Computed values

* Ag$_4$In$_4$Se$_5$S$_3$ (P1), +2% biaxial strain in the (001) plane: DFT (r2SCAN) cell volume per atom 27 Å³/atom
* MnCo$_2$Pd$_4$Pt (Fmm2): DFT (PBEsol) near-Fermi-level density of states (DOS, window half-width ≈ 0.2 eV) 1.016 states/eV per atom, spin polarization near the Fermi level -66.60 %, maximum local spin moment 3.714 Bohr magnetons
* VMo$_3$SSe$_7$ (P3m1): rVV10 cell volume per atom 21 Å³/atom
* S (sulfur) (Cmcm), at 1.5 GPa: HSE06+D3 unit cell dimension a 9.350 angstrom, b 5.110 angstrom, c-axis lattice parameter 3.796 angstrom, density 2.348 g/cm3, average nearest-neighbor distance 1.859 angstrom, shortest S–X distance (X in the first shell) 1.859 angstrom; vs experimental value: S (Fddd) at ambient pressure: density = 2.05 g/cm³ (293 K)